Task: estimate the r2SCAN+rVV10 on rescaled PBEsol geometries result for adsorbed atomic H on the (100) surface of TiN (Fm-3m) (unreconstructed, with the step along [010], on the vicinal (501) surface with terraces 10.5 Å wide, one H per 8.4 Å of step) (remark: this method missed its lab check; a single point with large forces left, so relaxing it would change the energy).
Answer: binding energy to the step (from its best terrace site to its best step site, positive if it gathers at steps) 1.00 eV, change in the step energy per length (on moving the H from the terrace to the step) -118 meV/Å, log10 of the ratio of its best step site's occupancy to its best terrace site's (dilute Boltzmann estimate at 25 °C) 17.0, log10 of the ratio of its best step site's occupancy to its best terrace site's (dilute Boltzmann estimate at 200 °C) 10.7 and log10 of the ratio of its best step site's occupancy to its best terrace site's (dilute Boltzmann estimate at 400 °C) 7.5

Task: estimate the GGA-PBEsol result for atomic bromine adsorbed on the (110) surface of Mo (Im-3m, no. 229) (unreconstructed vicinal (5 4 -1) surface, steps along [1-11], terrace width 11.5 Å, one Br atom per 8.1 Å of step length) (remark: the same calculation in r2SCAN+rVV10 missed its lab check).
Answer: binding energy to the step (from its best terrace site to its best step site, positive if it gathers at steps) 0.21 eV, change in the step energy per length (on moving the Br from the terrace to the step) -25 meV/Å, log10 of the ratio of its best step site's occupancy to its best terrace site's (dilute Boltzmann estimate at 25 °C) 3.5, log10 of the ratio of its best step site's occupancy to its best terrace site's (dilute Boltzmann estimate at 200 °C) 2.2 and log10 of the ratio of its best step site's occupancy to its best terrace site's (dilute Boltzmann estimate at 400 °C) 1.5